DFT results

Li$_{2}$CaYbBi$_{2}$ (P$\bar{3}$m1) by r²SCAN => density 6.95 g/cm³, energy above competing phases 27 meV/atom, cohesive energy 2.87 eV/atom, states at Fermi level 0.12 per eV per atom
RbAgBrCl$_{2}$ (I4/m) by HSEsol => formation energy -1.1 eV/atom
CsIF (I4/mmm) by r²SCAN => formation energy -1.9 eV/atom
Ti$_{3}$AuH$_{3}$ (Pm$\bar{3}$n) by r²SCAN => size of the swelling with its H 11.3 %
TiCoB$_{3}$ (Cmcm) by r²SCAN => net magnetic moment 0.0 μB/atom
PbLuO$_{2}$Cl (P2$_{1}$/m) by HSE => volume 20 Å³/atom
AuScO$_{2}$ (R$\bar{3}$m) by GGA-PBEsol => density 8.40 g/cm³
LaRh$_{2}$Ir$_{3}$ (P6/mmm) by r²SCAN => volume 18 Å³/atom
MnB$_{4}$ (Pnnm), double counting: fixed, kelvin: 600 by PBEsol+DMFT at 600 K with a fixed double counting, paramagnetic => paramagnet's gap by DMFT 0.0 eV, mass enhancement by DMFT 2.0, electronic heat capacity coefficient γ by DMFT, per formula unit 9.8 mJ/(mol K²), paramagnet's largest lasting local moment along one axis by DMFT 0.5 μB, largest instantaneous local moment along one axis by DMFT 1.80 μB
TbSbS$_{3}$ (Cmc2$_{1}$) by r²SCAN (remark: 4f levels left out) => theoretical least direct gap 1.68 eV
NaLaB8 (Cmmm) by GGA-PBE => net magnetic moment 0.0 μB/atom
CsBeF$_{3}$ (Cmc2$_{1}$) by r2SCAN0 => formation energy -3.5 eV/atom
Sr2CaSnS4 (Pmn21) by r²SCAN => volume 26 Å³/atom
Li$_{4}$Mn$_{5}$O$_{12}$ (C2) by r2SCAN+U (remark: the magnetic order is undecided) => net magnetic moment 0.7 μB/atom
LiLaTeF$_{2}$ (R$\bar{3}$m) by HSE => theoretical least direct gap 3.43 eV, density 5.44 g/cm³, energy above competing phases 38 meV/atom
ReAl (P4/nmm), nonmagnetic calculation by r²SCAN => bulk modulus 238 GPa